Crystal & Symmetry & Case & Theory & Remark & Result \\
\hline
WSi2 & I4/mmm, No. 139 & Ge substituting for W & DFT-r2SCAN & - & relaxation volume in a 225-site supercell 7.7 Å3; nearest defect atom–Si distance 2.67 Å; Bader charge of the Ge defect atom 0.02 e \\
amorphous InGaZnO4 with a low mass density of 4.75 g cm⁻³ & - & In atom (bonded to 5 O; 2.36 Å from the defect) at an O vacancy holding one H (charge +1; as H on metal; the missing O was bonded to 2 In and 1 Ga; nearest metals Ga at 1.8 Å, In at 2.3 Å, In at 2.4 Å, Ga at 3.3 Å and Zn at 3.4 Å) & DFT-r2SCAN & not checked against measurements; a learned potential made the glass; without the cell's charged background, about 0.2 eV higher per unit of positive charge; with the core hole its sign may differ & In 1s binding energy shift without final-state effects, relative to the In average in the defect-free film 0.89 eV; initial-state In 1s core-level binding energy shift relative to the same atom in the defect-free structure 0.54 eV \\